YMgCu$_{10}$ [Pmmm, No. 47]; r²SCAN; colour CIELAB (L*) 85; colour CIELAB (a*) 1; colour CIELAB (b*) 8; colour CIELAB (C*) 8
Sr$_{2}$AgGa$_{3}$Sn$_{4}$ [P$\bar{4}$m2, No. 115]; r²SCAN; colour CIELAB (L*) 82; colour CIELAB (a*) 0.00; colour CIELAB (b*) 1; colour CIELAB (C*) 1